[r2SCAN] TaVWN3 [Amm2], at 6 GPa: longest distance from Ta to its first shell of neighbours = 2.183 Å, change in volume = -1.586 %